| formula | symmetry | functional | mean Sr-site bond distance (CN = 2) [Å] |
|---|---|---|---|
| Rb-K-Sr-Pb compound Rb3KSr2Pb2 | Pm, #6 | r²SCAN | 3.319 |